Mo(C6H6)2 adsorbed on hydroxylated monoclinic ZrO2(-111), with 4.5 bridging OH per nm², coverage 0.75 per nm², intact / r2SCAN+rVV10 / shortest bond from adsorbate H to surface Zr: 2.52 Å / largest change in Mo-C bond length on adsorption: 0.037 Å